Crystal; Case; Theory; Remark; Result
the aqueous cleavage of the Si-C bond of Si(OH)3-CH3 (a cluster model of a low-k organosilicate) by water; no further explicit waters, etchant at 1 mol/L, direct path with no adduct; ωB97M-V/SMD//B3LYP-D4; this method missed its lab check; "electronic energy of the reactant complex relative to the separated reactants -17.7 kJ/mol; electronic energy of the transition state relative to the separated reactants (Si-O forms, Si-C breaks and H transfer) 180.1 kJ/mol; electronic energy of the product complex relative to the separated reactants -98.6 kJ/mol"
wet-etch step in which aqueous HF2⁻ and NH4⁺ together break the Si-Ge bond of the SiGe model SiH(OH)2-GeH3; reactants plus 3 explicit H2O, preformed etchant complex conc. 1 M, associative mechanism; ωB97M-V/SMD//B3LYP-D4; this method missed its lab check; "electronic energy of the reactant complex relative to the separated reactants -38.1 kJ/mol; electronic energy of the first transition state relative to the separated reactants (Si-F forms) -15.1 kJ/mol; electronic energy of the first intermediate relative to the separated reactants (adduct) -32.0 kJ/mol; electronic energy of the second transition state relative to the separated reactants (Si-Ge breaks) -20.2 kJ/mol; electronic energy of the second intermediate relative to the separated reactants (with the bond broken and a new group on the center) -40.6 kJ/mol; electronic energy of the third transition state relative to the separated reactants (H transfer) -33.6 kJ/mol"
the aqueous cleavage of the Ge-H bond of Ge(GeH3)(SiH3)2-H (a cluster model of SiGe) by HF; 3 further explicit waters, etchant at 1 mol/L, direct path with no adduct; ωB97M-V/SMD//B3LYP-D4; this method missed its lab check; "electronic energy of the reactant complex relative to the separated reactants -22.7 kJ/mol; electronic energy of the transition state relative to the separated reactants (Ge-F forms, Ge-H breaks and H transfer) 109.4 kJ/mol; electronic energy of the product complex relative to the separated reactants -3.9 kJ/mol"
the aqueous cleavage of the Si-O bond of Si(NH2)3-OSiH3 (a cluster model of silicon oxynitride) by H3PO4 with H3O⁺; 3 further explicit waters, etchant at 1 mol/L, its parts already together, associative path; ωB97M-V/SMD//B3LYP-D4; this method missed its lab check; "electronic energy of the reactant complex relative to the separated reactants -102.6 kJ/mol; electronic energy of the first transition state relative to the separated reactants (Si-O forms) -87.1 kJ/mol; electronic energy of the first intermediate relative to the separated reactants (adduct) -189.8 kJ/mol; electronic energy of the second transition state relative to the separated reactants (2 H transfers) -161.7 kJ/mol; electronic energy of the second intermediate relative to the separated reactants (adduct) -184.1 kJ/mol; electronic energy of the third transition state relative to the separated reactants (Si-O forms and H transfer) -165.4 kJ/mol"
cleavage of the Zn–O bond of the Zn(OH)(H2O)2–OSn(OH)3 cluster by H3PO4 in aqueous solution (model of In, Ga, Zn or Sn oxide, e.g. IGZO or ITO); plus 3 explicit H2O, etchant conc. 1 M, route beginning with attachment of the incoming group to the metal; ωB97M-V/SMD//B3LYP-D4; "this method missed its lab check; includes the metal's uptake of water; the metal may hold too few waters; forms with a further bridge, which can be much lower, were left out"; "electronic energy of the reactant complex relative to the separated reactants -207.3 kJ/mol; electronic energy of the product complex relative to the separated reactants -213.8 kJ/mol"
wet-etch step in which aqueous OH⁻ breaks the Zn-Te bond of the ZnTe cluster model Zn(OH)(H2O)2-TeH; hydrolysis reaction, 3 additional explicit waters, etchant concentration 1 mol/L; ωB97M-V/SMD//B3LYP-D4; "this method missed its lab check; includes the metal's uptake of water; the metal may hold too few waters"; "electronic energy of the reactant complex relative to the separated reactants -113.6 kJ/mol; electronic energy of the transition state relative to the separated reactants (Zn-O forms and Zn-Te breaks) -75.6 kJ/mol; electronic energy of the product complex relative to the separated reactants -79.0 kJ/mol"
aqueous cleavage of the Si-O bond of Si(OSi(OH)3)F2-OSi(OH)3 (a cluster model of SiO2) by HF2⁻; 3 extra explicit H2O, [etchant] = 1 M, associative pathway; ωB97M-V/SMD//B3LYP-D4; this method missed its lab check; "electronic energy of the reactant complex relative to the separated reactants -81.8 kJ/mol; electronic energy of the first transition state relative to the separated reactants (Si-F forms) -62.0 kJ/mol; electronic energy of the first intermediate relative to the separated reactants (adduct) -76.6 kJ/mol; electronic energy of the second transition state relative to the separated reactants (Si-F forms and H transfer) -70.2 kJ/mol; electronic energy of the second intermediate relative to the separated reactants (adduct) -98.7 kJ/mol; electronic energy of the third transition state relative to the separated reactants (H transfer) -96.3 kJ/mol"
HF/H3O⁺ attack on the Si-N bond of SiF2-NH in the cyclic Si3N4 model cluster SiF2NH(SiH2NH)3 in aqueous solution; reactants plus 3 explicit H2O, preformed etchant complex conc. 1 M, associative mechanism; ωB97M-V/SMD//B3LYP-D4; this method missed its lab check; "electronic energy of the reactant complex relative to the separated reactants -49.1 kJ/mol; electronic energy of the first transition state relative to the separated reactants (Si-F forms and 2 H transfers) -42.5 kJ/mol; electronic energy of the first intermediate relative to the separated reactants (adduct) -94.9 kJ/mol; electronic energy of the second transition state relative to the separated reactants (H transfer) -90.3 kJ/mol; electronic energy of the second intermediate relative to the separated reactants (adduct) -111.4 kJ/mol; electronic energy of the product complex relative to the separated reactants -156.7 kJ/mol"
the aqueous cleavage of the Si-O bond of SiF3-OSi(OH)3 (a cluster model of SiO2) by H3PO4; 4 further explicit waters, etchant at 1 mol/L, associative path; ωB97M-V/SMD//B3LYP-D4; this method missed its lab check; "electronic energy of the reactant complex relative to the separated reactants -53.2 kJ/mol; electronic energy of the first transition state relative to the separated reactants (Si-O forms) -49.0 kJ/mol; electronic energy of the first intermediate relative to the separated reactants (adduct) -68.5 kJ/mol; electronic energy of the second transition state relative to the separated reactants (Si-O forms) -46.3 kJ/mol; electronic energy of the second intermediate relative to the separated reactants (adduct) -67.2 kJ/mol; electronic energy of the third transition state relative to the separated reactants (H transfer) -50.6 kJ/mol"
Si–N bond cleavage in Si(OH)3-NHSi(OH)3 (a silicon nitride cluster model) by HF2⁻ with NH4⁺ in aqueous solution; reactants plus 3 explicit H2O, preformed etchant complex conc. 1 M, associative mechanism; ωB97M-V/SMD//B3LYP-D4; this method missed its lab check; "electronic energy of the reactant complex relative to the separated reactants -65.1 kJ/mol; electronic energy of the first transition state relative to the separated reactants (Si-F forms) -33.9 kJ/mol; electronic energy of the first intermediate relative to the separated reactants (adduct) -57.8 kJ/mol; electronic energy of the second transition state relative to the separated reactants (H transfer) -42.4 kJ/mol; electronic energy of the second intermediate relative to the separated reactants (adduct) -102.8 kJ/mol; electronic energy of the third transition state relative to the separated reactants (Si-N breaks) -86.7 kJ/mol"
aqueous-phase cleavage of the Si-O bond joining Si(CH3)2(OH) and OSiH3 in a cluster model of a low-k organosilicate by HO2⁻ whose O-O bond is not broken; 3 extra explicit H2O, [etchant] = 1 M, associative pathway; ωB97M-V/SMD//B3LYP-D4; this method missed its lab check; "electronic energy of the reactant complex relative to the separated reactants -59.0 kJ/mol; electronic energy of the first transition state relative to the separated reactants (Si-O forms) -25.8 kJ/mol; electronic energy of the intermediate relative to the separated reactants (adduct) -38.8 kJ/mol; electronic energy of the second transition state relative to the separated reactants (Si-O breaks) -13.0 kJ/mol; electronic energy of the product complex relative to the separated reactants -53.3 kJ/mol"
Al–O bond cleavage in AlF2(H2O)-OAl(OH)2(H2O) (a cluster model of Al2O3) by F⁻ in aqueous solution; plus 3 explicit H2O, etchant conc. 1 M, route beginning with attachment of the incoming group to the metal; ωB97M-V/SMD//B3LYP-D4; "this method missed its lab check; includes the metal's uptake of water; the metal may hold too few waters; forms with a further bridge, which can be much lower, were left out"; "electronic energy of the reactant complex relative to the separated reactants -119.2 kJ/mol; electronic energy of the product complex relative to the separated reactants -133.0 kJ/mol"
the aqueous oxidation of the Si-C bond of Si(OH)2F-CH2SiH3 (a cluster model of SiC or SiCO) by HO2⁻; 3 further explicit waters, etchant at 1 mol/L, multistep oxidation; ωB97M-V/SMD//B3LYP-D4; this method missed its lab check; "electronic energy of the reactant complex relative to the separated reactants -83.1 kJ/mol; electronic energy of the first transition state relative to the separated reactants (Si-O forms) -57.0 kJ/mol; electronic energy of the intermediate relative to the separated reactants (adduct) -84.5 kJ/mol; electronic energy of the product complex relative to the separated reactants -394.6 kJ/mol"
Ge-O bond cleavage in Ge(OH)3-OH by HF in aqueous solution; 3 extra explicit H2O, [etchant] = 1 M, associative pathway; ωB97M-V/SMD//B3LYP-D4; this method missed its lab check; electronic energy of the reactant complex relative to the separated reactants -33.6 kJ/mol
the aqueous cleavage of the Si-H bond of SiH2(GeH3)-H (a cluster model of SiGe) by acid hydrolysis with H3O⁺; 3 further explicit waters, etchant at 1 mol/L, direct path with no adduct; ωB97M-V/SMD//B3LYP-D4; "this method missed its lab check; probably too high, as the hydronium must stay beside the bond"; "electronic energy of the reactant complex relative to the separated reactants -19.8 kJ/mol; electronic energy of the transition state relative to the separated reactants (Si-O forms, Si-H breaks and 3 H transfers) 78.1 kJ/mol; electronic energy of the product complex relative to the separated reactants -47.5 kJ/mol"
aqueous cleavage of the Ga-O bond of Ga(OH)2(H2O)-OIn(OH)2(H2O) (a cluster model of an oxide of In, Ga, Zn or Sn, such as IGZO or ITO) by H2O2 (keeping its O-O bond); plus 3 explicit H2O, etchant conc. 1 M, route beginning with attachment of the incoming group to the metal; ωB97M-V/SMD//B3LYP-D4; "this method missed its lab check; includes the metal's uptake of water; the metal may hold too few waters; forms with a further bridge, which can be much lower, were left out"; "electronic energy of the reactant complex relative to the separated reactants -119.8 kJ/mol; electronic energy of the first transition state relative to the separated reactants (Ga-O forms and H transfer) -88.3 kJ/mol; electronic energy of the intermediate relative to the separated reactants (with the bond whole and a new group other than water on the metal) -112.1 kJ/mol; electronic energy of the second transition state relative to the separated reactants (Ga-O breaks) -73.7 kJ/mol"
wet-etch step in which aqueous HF2⁻ breaks the Si-Ge bond of the SiGe cluster model SiH2(GeH3)-GeH3; without additional explicit water molecules, etchant 1 mol L⁻¹, associative route; ωB97M-V/SMD//B3LYP-D4; "this method missed its lab check; with so few waters the separated reactants lie too high, so the etchant seems too reactive"; "electronic energy of the reactant complex relative to the separated reactants -5.8 kJ/mol; electronic energy of the first transition state relative to the separated reactants (Si-F forms) 27.2 kJ/mol; electronic energy of the first intermediate relative to the separated reactants (adduct) 17.2 kJ/mol; electronic energy of the second transition state relative to the separated reactants (Si-Ge breaks) 26.0 kJ/mol; electronic energy of the second intermediate relative to the separated reactants (with the bond broken and a new group on the center) 19.8 kJ/mol; electronic energy of the third transition state relative to the separated reactants (H transfer) 32.5 kJ/mol"
aqueous oxidation of the Ge-Si bond of GeH2-Si on an edge of a ten-atom cage cut from silicon and capped with H, as on a (100) face, with Si elsewhere (a cluster model of SiGe) by H2O2; with 3 extra water molecules treated explicitly, 1 mol L⁻¹ etchant, oxidation via a multistep mechanism; ωB97M-V/SMD//B3LYP-D4; this method missed its lab check; "electronic energy of the reactant complex relative to the separated reactants -24.8 kJ/mol; electronic energy of the first transition state relative to the separated reactants (Si-O forms and 2 H transfers) 47.3 kJ/mol; electronic energy of the intermediate relative to the separated reactants (with the bond whole) 44.6 kJ/mol; electronic energy of the second transition state relative to the separated reactants (Ge-O forms, Ge-Si breaks, O-O breaks and H transfer) 81.1 kJ/mol; electronic energy of the product complex relative to the separated reactants -430.9 kJ/mol"
aqueous-phase Si–N bond scission via acidic hydrolysis with H3O⁺ at the SiF2-NH site of a SiF2NH(SiH2NH)3 ring cluster representing silicon nitride; 3 extra explicit H2O, [etchant] = 1 M, associative pathway; ωB97M-V/SMD//B3LYP-D4; this method missed its lab check; "electronic energy of the reactant complex relative to the separated reactants -35.2 kJ/mol; electronic energy of the first transition state relative to the separated reactants (Si-O forms) -9.7 kJ/mol; electronic energy of the first intermediate relative to the separated reactants (adduct) -50.9 kJ/mol; electronic energy of the second transition state relative to the separated reactants (H transfer) -49.0 kJ/mol; electronic energy of the second intermediate relative to the separated reactants (adduct) -77.1 kJ/mol; electronic energy of the third transition state relative to the separated reactants (Si-N breaks) -59.2 kJ/mol"
reaction of Sn(OH)3-OSn(OH)2CH3 with OH⁻ in water breaking the Sn-O bond (cluster model of a tin-oxo resist); hydrolysis reaction, 3 additional explicit waters, etchant concentration 1 mol/L; ωB97M-V/SMD//B3LYP-D4; "this method missed its lab check; includes the metal's uptake of water; the metal may hold too few waters; forms with a further bridge, which can be much lower, were left out"; "electronic energy of the reactant complex relative to the separated reactants -189.1 kJ/mol; electronic energy of the transition state relative to the separated reactants (Sn-O breaks) -156.6 kJ/mol"
In(OH)2(H2O)-AsH2 + H2O2 reaction in water (In–As bond oxidation, cluster model of InAs); 1 additional explicit water molecule(s), etchant 1 mol/L, stepwise oxidation; ωB97M-V/SMD//B3LYP-D4; "this method missed its lab check; includes the metal's uptake of water; the metal may hold too few waters"; "electronic energy of the reactant complex relative to the separated reactants -66.3 kJ/mol; electronic energy of the first intermediate relative to the separated reactants (with the bond whole and no new group other than water on the metal after the oxidant has split) -312.7 kJ/mol; electronic energy of the second transition state relative to the separated reactants (In-O forms) -296.7 kJ/mol; electronic energy of the second intermediate relative to the separated reactants (with the bond whole and a new group other than water on the metal after the oxidant has split) -307.3 kJ/mol; electronic energy of the third transition state relative to the separated reactants (In-As breaks) -298.1 kJ/mol; electronic energy of the product complex relative to the separated reactants -324.1 kJ/mol"
the aqueous cleavage of the Si-H bond of SiH-H on an edge of a ten-atom cage cut from silicon and capped with H, as on a (100) face (a cluster model of silicon) by OH⁻ with N(CH3)4⁺; 3 further explicit waters, etchant at 1 mol/L, its parts already together, associative path; ωB97M-V/SMD//B3LYP-D4; this method missed its lab check; "electronic energy of the reactant complex relative to the separated reactants -34.5 kJ/mol; electronic energy of the first transition state relative to the separated reactants (Si-O forms) -29.2 kJ/mol; electronic energy of the first intermediate relative to the separated reactants (adduct) -60.9 kJ/mol; electronic energy of the second transition state relative to the separated reactants (Si-H breaks) -11.4 kJ/mol; electronic energy of the second intermediate relative to the separated reactants (with the bond broken and a new group on the center) -6.8 kJ/mol; electronic energy of the third transition state relative to the separated reactants (H transfer) -3.8 kJ/mol"
aqueous cleavage of the Si-O bond of Si(OH)2-O in the ring Si(OH)2O(SiH2O) (a cluster model of strained SiO2) by OH⁻ with N(CH3)4⁺; reactants plus 3 explicit H2O, preformed etchant complex conc. 1 M, associative mechanism; ωB97M-V/SMD//B3LYP-D4; this method missed its lab check; "electronic energy of the reactant complex relative to the separated reactants -107.8 kJ/mol; electronic energy of the first transition state relative to the separated reactants (Si-O forms and 2 H transfers) -61.5 kJ/mol; electronic energy of the intermediate relative to the separated reactants (adduct) -137.3 kJ/mol; electronic energy of the second transition state relative to the separated reactants (Si-O breaks) -127.0 kJ/mol; electronic energy of the product complex relative to the separated reactants -191.1 kJ/mol"
Si–O bond cleavage in Si(OSiH3)F2-OSiH3 (a cluster model of SiO2) by F⁻ in aqueous solution; 4 extra explicit H2O, [etchant] = 1 M, associative pathway; ωB97M-V/SMD//B3LYP-D4; this method missed its lab check; "electronic energy of the reactant complex relative to the separated reactants -53.1 kJ/mol; electronic energy of the first transition state relative to the separated reactants (Si-F forms) -55.3 kJ/mol; electronic energy of the first intermediate relative to the separated reactants (adduct) -91.6 kJ/mol; electronic energy of the second transition state relative to the separated reactants (Si-O forms) -65.1 kJ/mol; electronic energy of the second intermediate relative to the separated reactants (adduct) -81.8 kJ/mol; electronic energy of the third transition state relative to the separated reactants (3 H transfers) -40.1 kJ/mol"
wet-etch step in which aqueous OH⁻ breaks the Ge-Si bond of the SiGe cluster model GeH2(SiH3)-SiH3; no additional explicit waters, 1 M etchant, direct pathway without adduct formation; ωB97M-V/SMD//B3LYP-D4; "this method missed its lab check; with so few waters the separated reactants lie too high, so the etchant seems too reactive"; "electronic energy of the reactant complex relative to the separated reactants -8.0 kJ/mol; electronic energy of the intermediate relative to the separated reactants (with the bond broken and a new group on the center) 22.1 kJ/mol; electronic energy of the second transition state relative to the separated reactants (H transfer) 59.5 kJ/mol; electronic energy of the product complex relative to the separated reactants -9.0 kJ/mol"
aqueous Si–N cleavage of the Si(NHSiH3)(NH2)2-NH2 cluster model of SiN_x with water as the reactant and NH3 as the promoter; 3 extra explicit H2O, [etchant] = 1 M, associative pathway; ωB97M-V/SMD//B3LYP-D4; this method missed its lab check; "electronic energy of the reactant complex relative to the separated reactants -40.7 kJ/mol; electronic energy of the first transition state relative to the separated reactants (Si-O forms and H transfer) -5.0 kJ/mol; electronic energy of the first intermediate relative to the separated reactants (adduct) -16.7 kJ/mol; electronic energy of the second transition state relative to the separated reactants (H transfer) -5.0 kJ/mol; electronic energy of the second intermediate relative to the separated reactants (adduct) -72.3 kJ/mol; electronic energy of the third intermediate relative to the separated reactants (adduct) -77.9 kJ/mol"
Si–Cl bond-breaking reaction of Si(SiH3)3–Cl, a cluster model for Si following halogen-based etching, with OH⁻(aq); reactants plus 2 explicit H2O, etchant conc. 1 M, direct non-adduct route; ωB97M-V/SMD//B3LYP-D4; this method missed its lab check; "electronic energy of the reactant complex relative to the separated reactants -24.7 kJ/mol; electronic energy of the product complex relative to the separated reactants -147.8 kJ/mol"
aqueous oxidation of the Si-H bond of Si-H on the dimer of a nine-atom cage cut from Si(100) and capped with H (a cluster model of silicon) by peracetic acid with HF; one-step oxidation mechanism, with 3 additional explicit waters, etchant as a preformed complex at 1 M; ωB97M-V/SMD//B3LYP-D4; this method missed its lab check; "electronic energy of the reactant complex relative to the separated reactants -30.3 kJ/mol; electronic energy of the transition state relative to the separated reactants (Si-O forms, H-O forms, Si-H breaks, O-O breaks and 4 H transfers) 85.4 kJ/mol; electronic energy of the product complex relative to the separated reactants -450.4 kJ/mol"
reaction in which the F⁻ anion splits the Si–O bond of SiF3–OZr(OH)3 (a cluster model of zirconium silicate) in water; 3 extra explicit H2O, [etchant] = 1 M, associative pathway; ωB97M-V/SMD//B3LYP-D4; "this method missed its lab check; includes the metal's uptake of water; the metal may hold too few waters; forms with a further bridge, which can be much lower, were left out"; "electronic energy of the reactant complex relative to the separated reactants -117.8 kJ/mol; electronic energy of the first transition state relative to the separated reactants (Si-F forms) -113.2 kJ/mol; electronic energy of the first intermediate relative to the separated reactants (adduct) -145.0 kJ/mol; electronic energy of the second transition state relative to the separated reactants (2 H transfers) -84.3 kJ/mol; electronic energy of the second intermediate relative to the separated reactants (adduct) -123.0 kJ/mol; electronic energy of the third transition state relative to the separated reactants (Si-O forms and H transfer) -104.4 kJ/mol"
aqueous cleavage of the Si-N bond of Si(OSi(OH)3)(OH)2-NHSiH3 (a cluster model of nitride with silica on it) by HO2⁻ (keeping its O-O bond); 3 extra explicit H2O, [etchant] = 1 M, associative pathway; ωB97M-V/SMD//B3LYP-D4; this method missed its lab check; "electronic energy of the reactant complex relative to the separated reactants -100.6 kJ/mol; electronic energy of the first transition state relative to the separated reactants (Si-O forms) -69.6 kJ/mol; electronic energy of the first intermediate relative to the separated reactants (adduct) -90.4 kJ/mol; electronic energy of the second transition state relative to the separated reactants (H transfer) -50.9 kJ/mol; electronic energy of the second intermediate relative to the separated reactants (adduct) -102.5 kJ/mol; electronic energy of the third transition state relative to the separated reactants (Si-N breaks) -78.0 kJ/mol"
wet-chemical Ge-Si bond oxidation in SiGe (GeH2(OH)-SiH3 cluster) by aqueous H2O2 containing NH3; 3 additional explicit water molecules, 1 M preassociated etchant, stepwise oxidation; ωB97M-V/SMD//B3LYP-D4; this method missed its lab check; "electronic energy of the reactant complex relative to the separated reactants -30.4 kJ/mol; electronic energy of the first transition state relative to the separated reactants (Si-O forms) -13.8 kJ/mol; electronic energy of the intermediate relative to the separated reactants (with the bond whole) -25.7 kJ/mol; electronic energy of the second transition state relative to the separated reactants (Ge-O forms, Ge-Si breaks, O-O breaks and 2 H transfers) 7.0 kJ/mol; electronic energy of the product complex relative to the separated reactants -491.9 kJ/mol"
NH3-promoted aqueous hydrolysis of the Si-Si bond of SiH(SiH3)(OH)-SiH3 (Si cluster model); 3 extra explicit H2O, [etchant] = 1 M, associative pathway; ωB97M-V/SMD//B3LYP-D4; this method missed its lab check; "electronic energy of the reactant complex relative to the separated reactants -43.6 kJ/mol; electronic energy of the first transition state relative to the separated reactants (Si-O forms and H transfer) -5.3 kJ/mol; electronic energy of the first intermediate relative to the separated reactants (adduct) -22.7 kJ/mol; electronic energy of the second transition state relative to the separated reactants (Si-Si breaks) -16.3 kJ/mol; electronic energy of the second intermediate relative to the separated reactants (with the bond broken and a new group on the center) -34.5 kJ/mol; electronic energy of the third transition state relative to the separated reactants (H transfer) -20.8 kJ/mol"